Calculated properties

Ba2P2S6 (P21/c, No. 14), electrons | HSE06 + spin-orbit coupling | Seebeck coefficient at 300 K (doping 1e+18 per cm³): -661 μV/K | Seebeck coefficient at 300 K (doping 1e+19 per cm³): -463 μV/K | Seebeck coefficient at 300 K (doping 1e+20 per cm³): -264 μV/K | Seebeck coefficient at 300 K (doping 1e+21 per cm³): -74 μV/K
BaInO3 (Pm-3m) | DFT-r2SCAN | strongest Raman line efficiency: 0 ×10⁻⁹ per cm per sr | total Raman efficiency: 0 ×10⁻⁹ per cm per sr